r2SCAN predicts that a neutral vanadium antisite on the Ta site in trigonal VTa2C3 in P-3m1, #164 (24-atom supercell) has an average outward breathing displacement of the defect's nearest neighbours of -0.032 angstrom and a displacement d_max of the most displaced host atom of 0.138 angstrom.
r2SCAN gives neutral V_{Si} in tetragonal SnSiC2 in P-4m2, #115 (32-atom supercell) an average outward breathing displacement of the defect's nearest neighbours of 0.417 angstrom and a displacement d_max of the most displaced host atom of 0.418 angstrom.
PBE gives a neutral P vacancy (next to 3 Al and 1 Ga) in GaAlP2 in R3m (28-atom cell) an average outward breathing displacement of the defect's nearest neighbours of -0.184 angstrom and a displacement d_max of the most displaced host atom of 0.205 angstrom.
PBE gives neutral Zr_{Hf} (next to 3 C and 3 N) in trigonal ZrHf2C2N in P3m1, #156 ((0001)-oriented, in-plane biaxial strain of +2.4%, supercell size 24 atoms) an average outward breathing displacement of the defect's nearest neighbours of 0.019 angstrom and a displacement d_max of the most displaced host atom of 0.025 angstrom.